First-principles data

Task: estimate the r2SCAN meta-GGA result for CuO<sub>2</sub>Ti<sub>4</sub> (C2/m).
Answer: magnetic moment per atom 0.00 μB/atom

Task: estimate the r2SCAN+rVV10 result for the (110) B<sub>4</sub>O<sub>7</sub>Sr surface (Pmn2<sub>1</sub>).
Answer: surface formation energy 1.32 J/m²

Task: estimate the r2SCAN+rVV10 result for Ba<sub>2</sub>BiNbO<sub>6</sub> (C2/m).
Answer: ρ 7.15 g/cc and cohesive energy (E<sub>coh</sub>) 5.85 eV atom⁻¹

Task: estimate the HSE06 hybrid DFT result for scheelite-type LiMo<sub>2</sub>O<sub>8</sub>Sm (I-4) (remark: 4f levels left out).
Answer: computed lowest direct bandgap 4.76 eV and computed band gap with SOC 4.74 eV

Q: What does HSE06 with spin-orbit coupling where it matters, over all directions give for HgSe<sub>4</sub>SnTl<sub>2</sub> (I-42m)?
A: The electron effective mass is 0.57 mₑ.

Q: What does G₀W₀@HSE06 give for In<sub>3</sub>PTe<sub>3</sub> (Pmn2<sub>1</sub>) (start: HSE06, carriers: holes)?
A: The minimum directional hole effective mass (G₀W₀) is 0.20 mₑ, the one-shot GW effective mass of holes in the heaviest direction is 16.1 mₑ, the assured G0W0 hole DOS effective mass is 0.67 mₑ, the G0W0 Fermi surface complexity factor for holes is 1.8 and the assured hole complexity factor (G0W0) is 1.8.

Q: What does r2SCAN+D4 give for the (11-23) SSb<sub>4</sub>Se<sub>2</sub> surface (R-3m)?
A: The work function is 4.22 eV.

Q: What does r2SCAN+rVV10 give for KSe<sub>8</sub>Sn<sub>4</sub> (R-3m)?
A: The formation energy per atom is -0.56 eV atom⁻¹.

Q: What does r2SCAN with the gap of HSE06, with independent particles give for NaO<sub>2</sub>Sc (R-3m)?
A: The imaginary part of the film's refractive index at 193 nm is 0.53 and the n (film, λ = 193 nm) is 2.52.

Q: What does r2SCAN+rVV10 give for O<sub>8</sub>Sb<sub>3</sub>Ta (Pc)?
A: The formation energy per atom is -2.02 eV atom⁻¹.

Task: estimate the r2SCAN meta-GGA result for Zn3BeTe4 (P-43m).
Answer: mean atomic volume 27.0 A^3/atom

Task: estimate the Boltzmann equation in r2SCAN result for chalcopyrite As<sub>2</sub>MgSi (I-42d).
Answer: relative coherence contribution to the lattice thermal conductivity at 300 K (BTE, r2SCAN) 0.61 %, anisotropy factor κ<sub>lat</sub>(max)/κ<sub>lat</sub>(min) at T = 300 K from the BTE with the r2SCAN meta-GGA 1.02, lattice thermal conductivity along the least conductive direction at 300 K (BTE, r2SCAN) 20.92 W/(m·K), r2SCAN BTE mode-averaged phonon linewidth normalized by frequency at 300 K 0.53 % and average lattice thermal conductivity at 300 K (r2SCAN) 21.1 W/(m·K)

Q: What does DFT (PBEsol) give for YFe8Al4 (I4/mmm)?
A: The mean spin polarisation of the phonon-limited current is 36 %, the maximum spin polarization of the phonon-limited current over all directions is 49 %, the magnitude of the mean phonon-limited current spin polarization is 36 % and the ρ<sub>el</sub>-ph (T = 300 K, lowest-resistivity direction) is 60.33 μΩ-cm.

Q: What does Boltzmann equation in r2SCAN, with Te's mass set to 32.1 give for B<sub>2</sub>Cu<sub>2</sub>SeTe<sub>3</sub> (C2) (temperature: 300, mass of: Te, mass: 32.1)?
A: The orientation-averaged phonon thermal conductivity at 300 K from the Boltzmann transport equation using r²SCAN and a modified mass for one element is 7.79 W/(m·K), the maximum directional κ<sub>L</sub> at 300 K from the r2SCAN phonon Boltzmann transport equation with one element's mass modified is 8.61 W/(m·K), the lattice thermal conductivity along the least conductive direction at 300 K (BTE, r2SCAN, one element's atomic mass modified) is 7.03 W/(m·K), the κ<sub>L</sub>,max/κ<sub>L</sub>,min at 300 K (r²SCAN, BTE, mass of one element modified) is 1.22, the mean phonon thermal conductivity of the isotopically pure crystal at 300 K from the Boltzmann transport equation in r2SCAN, with the mass of one element altered is 7.95 W/(m·K) and the mean relative phonon linewidth at 300 K (BTE, r2SCAN, one element's mass changed) is 1.34 %.

Task: estimate the r2SCAN+rVV10 result for Cd3TeS2 (Fdd2).
Answer: highest principal lattice thermal conductivity (LTC) at 300 K from an r2SCAN phonon BTE calculation 2.68 W/(m·K)

Task: estimate the r2SCAN meta-GGA result for the (0001) Al<sub>2</sub>C<sub>3</sub>V<sub>5</sub> surface (R-3m).
Answer: surface formation energy 2.42 J/m²